Computed values

RPBE//rev-vdW-DF2 gives the surface reaction CHCOH_ads → COH_ads + CH_ads over Rh(111) (remark: no saddle, as the path falls straight to the products) an energy of the proposed path's top above the adsorbed reactant of 0.49 eV and an energy of the proposed path's top relative to the gas-phase reactant of -2.13 eV. transition-state theory on r2SCAN+rVV10 predicts that the reaction SiHCl3(g) → SiCl3* + H* (dissociative adsorption) at the two atoms of one dimer (bare Si and bare Si) on otherwise H-passivated Si(001)-2×1 surface (2.36 nm² cell) (remark: this method missed its lab check on barriers) has a log10 of the rate of crossing the barrier in s⁻¹ (from the gas at 1 Torr, per free site, 400 °C) of 1.0, a log10 of the rate of crossing the barrier in s⁻¹ (from the gas at 1 Torr, per free site, 600 °C) of 1.1, a log10 of the rate of crossing the barrier in s⁻¹ (from the gas at 1 Torr, per free site, 800 °C) of 1.2, a log10 of the rate of crossing the barrier in s⁻¹ (from the gas at 1 Torr, per free site, 1000 °C) of 1.4, a log10 of the rate constant of crossing the barrier in s⁻¹ (from the adsorbed state, 400 °C) of 9.7 and a log10 of the rate constant of crossing the barrier in s⁻¹ (from the adsorbed state, 600 °C) of 10.2.